{"compound": "amorphous ternary oxide containing indium and gallium in a mole ratio of 1 to 5", "system": "Ga atom (neighbours O at 1.84, 1.87, 1.89, 1.94 and 2.10 Å; nearest metal Ga at 2.84 Å), defect-free quenched configuration #1", "method": "HSE06 ΔSCF on r2SCAN geometries", "remark": "not checked against measurements; a learned potential made the glass", "core-level Ga 2p binding-energy shift (relative to its element's mean in the defect-free film) [eV]": -0.53}
{"compound": "amorphous ternary oxide containing gallium and zinc in a mole ratio of 2 to 1", "system": "Ga atom (with a share of the trapped electrons; neighbours O at 1.84, 1.89 and 2.01 Å; nearest metal Ga at 2.42 Å; 2.49 Å from the defect) at an O vacancy holding one H (charge -1; as H on metal; the missing O was bonded to 3 Ga; nearest metals Ga at 1.8 Å, Ga at 2.4 Å, Ga at 2.5 Å, Ga at 2.6 Å and Zn at 3.0 Å)", "method": "LAK ΔSCF on r2SCAN geometries", "remark": "not checked against measurements; a learned potential made the glass; metals trap two of the electrons, and in HSE06 such forms are almost never as stable as charge +1; without the cell's charged background, about 0.2 eV higher per unit of positive charge", "core-level Ga 2p binding-energy shift (relative to its element's mean in the defect-free film) [eV]": -0.54}
{"compound": "SiO2 on polar GaN surfaces", "system": "Ga atom (bonded to 3 O at 1.78 to 1.92 Å and 1 N at 1.97 Å; 2.5 Å from the defect's centre; 1.2 Å into the amorphous SiO2 from the interface at the N face (000-1) of GaN) at interstitial H (charge +1; 3.6 Å into the amorphous SiO2 from the interface at the N face (000-1) of GaN) in a stack", "method": "PBEsol ΔSCF on HSE06 geometries", "remark": "atoms' shifts narrowly missed their lab check; one small model of the interface; includes this model's interface dipole", "core-level Ga 2p binding-energy shift (relative to the mean line inside the GaN without the defect) [eV]": 1.01, "initial-state part of the Ga 2p shift (relative to the mean line inside the GaN without the defect) [eV]": 0.29, "final-state (screening) part of the Ga 2p shift (relative to the mean line inside the GaN without the defect) [eV]": 0.72}
{"compound": "hexagonal GaN", "system": "pair made of a F substitutional on N and a P substitutional on N, charge +2, atom: Ga with 2 N at 1.87 Å, 1 P at 2.18 Å and 1 F at 2.24 Å, 2.2 Å from the defect", "method": "r2SCAN ΔSCF", "remark": "such values missed their lab check, which had only other elements", "core-level Ga 2p binding-energy shift (relative to the perfect crystal) [eV]": 1.44, "initial-state part of the Ga 2p shift (relative to the perfect crystal) [eV]": 1.66, "final-state (screening) part of the Ga 2p shift (relative to the perfect crystal) [eV]": -0.22}
{"compound": "amorphous In-Ga-Zn oxide (In:Ga:Zn = 1:3:2)", "system": "Ga atom (neighbours O at 1.81, 1.85 and 1.85 Å; H at 1.64 Å; nearest metal Ga at 3.06 Å; 1.64 Å from the defect) at an O vacancy holding two H (charge 0; as two H on metals; the missing O was bonded to 2 Ga and 1 Zn; nearest metals Ga at 1.7 Å, Zn at 2.0 Å, Ga at 2.0 Å, Ga at 3.1 Å and In at 3.4 Å)", "method": "HSE06 ΔSCF on r2SCAN geometries", "remark": "not checked against measurements; a learned potential made the glass", "core-level Ga 2p binding-energy shift (relative to its element's mean in the defect-free film) [eV]": 0.00}
{"compound": "amorphous mixed oxide of indium, gallium and zinc in the atomic proportions 4:1:1", "system": "Ga atom (with a share of the trapped electrons; neighbours O at 1.94, 1.97, 2.01 and 2.02 Å; nearest metal In at 2.77 Å; 4.69 Å from the defect) at interstitial H (charge -1; as a hydroxyl; nearest metals In at 2.6 Å, In at 2.6 Å, Zn at 2.7 Å, In at 2.8 Å and In at 2.8 Å)", "method": "HSE06 ΔSCF on r2SCAN geometries", "remark": "not checked against measurements; a learned potential made the glass; metals trap two of the electrons, and in HSE06 such forms are almost never as stable as charge +1; without the cell's charged background, about 0.2 eV higher per unit of positive charge", "core-level Ga 2p binding-energy shift (relative to its element's mean in the defect-free film) [eV]": -0.02}
{"compound": "amorphous In-Ga oxide (In:Ga = 2:1)", "system": "Ga atom (neighbours O at 1.81, 1.83, 1.85 and 1.88 Å; nearest metal In at 3.20 Å; 3.94 Å from the defect) at an O vacancy (charge +2; the missing O was bonded to 3 In and 1 Ga; nearest metals Ga at 2.1 Å, In at 2.4 Å, In at 2.6 Å, Ga at 3.2 Å and In at 3.3 Å)", "method": "r2SCAN ΔSCF", "remark": "not checked against measurements; a learned potential made the glass; without the cell's charged background, about 0.2 eV higher per unit of positive charge", "core-level Ga 2p binding-energy shift (relative to its element's mean in the defect-free film) [eV]": -0.16}
{"compound": "amorphous InGaZnO4 (a-InGaZnO4)", "system": "Ga atom (with a share of the trapped electrons; neighbours O at 1.85, 1.90 and 1.93 Å; nearest metal In at 2.91 Å; 3.12 Å from the defect) at an O vacancy holding one H (charge -1; as H on metal; the missing O was bonded to 2 In and 1 Ga; nearest metals In at 1.9 Å, In at 2.5 Å, Ga at 3.1 Å, Ga at 3.7 Å and Ga at 3.8 Å)", "method": "LAK ΔSCF on r2SCAN geometries", "remark": "not checked against measurements; a learned potential made the glass; it may ionize in a larger cell; metals trap two of the electrons, and in HSE06 such forms are almost never as stable as charge +1; without the cell's charged background, about 0.2 eV higher per unit of positive charge", "core-level Ga 2p binding-energy shift (relative to its element's mean in the defect-free film) [eV]": -1.15}
{"compound": "non-crystalline Al2O3 on the (-201) plane of beta-phase Ga2O3", "system": "Ga atom (bonded to 5 O at 1.88 to 2.08 Å; 0.4 Å into the β-Ga2O3 from the interface) in a stack", "method": "PBEsol ΔSCF on HSE06 geometries", "remark": "atoms' shifts narrowly missed their lab check; one small model of the interface; the glass has partly ordered", "core-level Ga 2p binding-energy shift (relative to the mean line inside the β-Ga2O3) [eV]": -0.04, "initial-state part of the Ga 2p shift (relative to the mean line inside the β-Ga2O3) [eV]": -0.06, "final-state (screening) part of the Ga 2p shift (relative to the mean line inside the β-Ga2O3) [eV]": 0.02}
{"compound": "amorphous mixed oxide of indium, gallium and zinc in the atomic proportions 4:2:3", "system": "nearest metal to an H on metal at an O vacancy holding one H (charge +1)", "method": "LAK ΔSCF on r2SCAN geometries", "remark": "not checked against measurements; a learned potential made the glass; without the cell's charged background, about 0.2 eV higher per unit of positive charge; some sites include a lasting rearrangement of the glass", "core-level Ga 2p binding-energy shift (relative to its element's mean in the defect-free film, mean over 7 sites where that is Ga) [eV]": 0.31, "core-level Ga 2p binding-energy shift (relative to its element's mean in the defect-free film, lowest of 7 sites where that is Ga) [eV]": 0.18, "core-level Ga 2p binding-energy shift (relative to its element's mean in the defect-free film, highest of 7 sites where that is Ga) [eV]": 0.55, "core-level Zn 2p binding-energy shift (relative to its element's mean in the defect-free film, mean over 4 sites where that is Zn) [eV]": 0.39, "core-level Zn 2p binding-energy shift (relative to its element's mean in the defect-free film, lowest of 4 sites where that is Zn) [eV]": 0.28, "core-level Zn 2p binding-energy shift (relative to its element's mean in the defect-free film, highest of 4 sites where that is Zn) [eV]": 0.51}
{"compound": "amorphous ternary oxide containing gallium and zinc in a mole ratio of 5 to 1", "system": "Ga atom (with a share of the trapped electrons; neighbours O at 1.89, 1.90, 1.95 and 2.10 Å; nearest metal Ga at 2.38 Å; 1.45 Å from the defect) at an O vacancy holding one H (charge -1; as H on metal; the missing O was bonded to 2 Ga and 2 Zn; nearest metals Ga at 1.4 Å, Ga at 1.7 Å, Ga at 2.1 Å, Ga at 3.0 Å and Ga at 3.6 Å)", "method": "LAK ΔSCF on r2SCAN geometries", "remark": "not checked against measurements; a learned potential made the glass; metals trap two of the electrons, and in HSE06 such forms are almost never as stable as charge +1; without the cell's charged background, about 0.2 eV higher per unit of positive charge", "core-level Ga 2p binding-energy shift (relative to its element's mean in the defect-free film) [eV]": -0.88}
{"compound": "beta-Ga2O3", "system": "pair made of an In substitutional on Ga and an O monovacancy, charge 0, on the O site with 3 Ga at 1.84 to 1.94 Å and the Ga site with 4 O at 1.84 to 1.87 Å, atom: Ga with 3 O at 1.86 to 1.91 Å and 1 In at 2.56 Å, 1.7 Å from the defect", "method": "HSE06 ΔSCF on r2SCAN geometries", "remark": "such values missed their lab check, which had only other elements", "core-level Ga 2p binding-energy shift (relative to the same site in the perfect crystal) [eV]": -0.35, "core-level Ga 2p binding-energy shift (relative to the mean over Ga's sites in the perfect crystal) [eV]": -0.30}